Simulation summary

We ran r2SCAN on the Y5ScIn6(100) surface (Immm, No. 71) (terminated by Y5ScIn6 over Y5ScIn6) and found that its E_vac − E_F is 3.65 eV.
When the Sr2Au2Bi(010) surface (Cmmm, No. 65) (terminated by Sr over Au) is calculated with r2SCAN+rVV10, the E_vac − E_F is 2.60 eV.
When the B2 PdCu(100) surface (Pm-3m, No. 221) (terminated by Pd over Cu) is calculated with r2SCAN, the E_vac − E_F is 4.66 eV.
When the WBe22(110) surface (Fd-3m, No. 227) (terminated by a half-occupied layer of Be over 2 Be and 5 Be) is calculated with r2SCAN, the E_vac − E_F is 4.71 eV.